rMS-RPBEl run on MgV2O6 (C2/c), In substituting for Mg, 1 in 4 finished: net spin magnetisation per cell = 1 μB, largest atomic spin magnetic moment = 0.256 μB
N12 run on CrPd2O6 (C2/m), 2D slab, 1L nanosheet (remark: doubtful: it includes the strain energy of another functional's geometry) finished: formation energy = -0.69 eV/atom
r2SCAN+D3(BJ) run on NaAlP2Se6 (C2), 2D slab, 2 ML finished: calculated E_g = 2.51 eV
PET-OMAD-S (machine-learned potential) run on RbBeI3 (C2/m) (remark: without LO-TO splitting) finished: highest Γ-point phonon frequency = 463 cm⁻¹